First-principles data

Si diffusion along the Σ19 (116)[1-10] symmetric tilt grain boundary in bcc W by RPBE (remark: the same calculation in r2SCAN missed its lab check) → segregation energy from its most stable site in bulk W (negative if bound) -2.05 eV